Computed values

Q: What does DFT-HSE06 give for wurtzite GaN with Be on 16.7% of the cation sites and Si on 16.7% of the cation sites (stress-free, one quasi-random Ga32Be8Si8N48 cell) (remark: not checked against measurements)?
A: The lattice constant a is 3.090 Å and the lattice constant c is 5.012 Å.

Task: estimate the DFT-r2SCAN result for interstitial Ta in CuAu-ordered GaAlAs2 (P-4m2) (an ordered alloy) (remark: the spin is unsure; a lower state may be missing).
Answer: local moment on the Ta atom (charge 0, in its PAW sphere) 0.55 μB

Q: What does binary-encounter-Bethe (BEB) theory on Hartree-Fock orbitals with an ωB97M-V threshold give for gaseous Si(OH) (name: hydroxosilicon) (remark: not checked against measurements)?
A: The peak total electron-impact ionization cross section is 5.62 Å² and the electron energy at the peak of the ionization cross section is 61 eV.

Task: estimate the DFT-r2SCAN result for an In atom (bonded to 6 O at 2.00 to 2.40 Å) in a-In-Ga-O (cation ratio In:Ga = 1:1) (pristine, quenched model 4) (remark: such values missed their lab check, which had only other elements; a learned potential made the glass).
Answer: quadrupole coupling C_Q of ¹¹⁵In -382 MHz and field-gradient asymmetry η 0.40